{"compound": "CaCrF7", "space_group": "Imma", "method": "r2SCAN+U", "calculated band gap E_g [eV]": 0.94}